Calculated properties

Crystal  Symmetry  System  Method  Remark  A_iso(¹¹⁵In) [MHz]  Anisotropic ¹¹⁵In hyperfine interaction constant b (A∥ = a + 2b) [MHz]
bixbyite indium(III) oxide  #206  molybdenum–vacancy complex (Mo_In–V_In), charge +1, spin 1/2, on the In site with 6 O at a mean 2.18 Å and the In site with 6 O at a mean 2.19 Å, about C1 symmetry, nucleus: In with 6 O at 2.13 to 2.22 Å, 4.16 Å from the atom with the most spin  r2SCAN on HSE06 geometries  this charge is never the stable one; the isotropic part lacks core polarization  -24.8  0.94